First-principles data

C lattice diffusion in face-centred cubic Cu was studied in DFT-r2SCAN (remark: this method missed its lab check), where its relative stability of substitutional C (energy above the lowest-energy C state there) equals 1.00 eV and its excess energy of C on an interstitial site over the most favorable C configuration there equals 0.00 eV.